Simulation summary

Crystal & Case & Method & Remark & log₁₀ of the upper-bound high-pressure-limit rate coefficient in s⁻¹ at 200 °C & log₁₀ of the upper-bound high-pressure-limit rate coefficient in s⁻¹ at 300 °C & log₁₀ of the upper-bound high-pressure-limit rate coefficient in s⁻¹ at 400 °C \\
\hline
the gas-phase reaction Co(acac)(C4H6) → Co(acac) + butadiene & C4H6: butadiene, acac: acetylacetonato & a collision-limit estimate on PBE0-D3(BJ) & not checked against measurements; a ground state's spin is unsure & -2.6 & 1.3 & 3.9 \\
the gas-phase reaction SeHF → SeH + F & - & a collision-limit estimate on ωB97M-V//PBE0-D3(BJ) & not checked against measurements & -19.6 & -13.4 & -9.1 \\
the gas-phase reaction [Pb(NEtMe)2]2 → 2 Pb(NEtMe)2 & - & a collision-limit estimate on ωB97M(2)//PBE0-D3(BJ) & not checked against measurements & 4.7 & 7.4 & 9.2 \\
the gas-phase reaction WF2(OH)4 → WF2(OH)3 + OH & - & a collision-limit estimate on r²SCAN-D4//PBE0-D3(BJ) & not checked against measurements & -23.1 & -15.9 & -10.9 \\
gas-phase reaction Rh(allyl)3 → Rh(allyl)2 + allyl & - & a collision-limit estimate on ωB97M(2)//PBE0-D3(BJ) & not checked against measurements; far from the other functionals & -6.9 & -2.3 & 1.0 \\
gas-phase reaction BiMe2(NEtMe) → BiMe2 + NEtMe & - & a collision-limit estimate on r²SCAN-D4//PBE0-D3(BJ) & not checked against measurements & 2.4 & 5.4 & 7.5 \\
gas-phase reaction In(OH) → In + OH & - & a collision-limit estimate on PBE0-D3(BJ) & not checked against measurements; spin-orbit coupling is treated only roughly & -26.5 & -19.3 & -14.1 \\
gas-phase reaction BCl3(py) → BCl3 + pyridine & py: pyridine & a collision-limit estimate on r²SCAN-D4//PBE0-D3(BJ) & not checked against measurements & 6.6 & 8.6 & 10.1 \\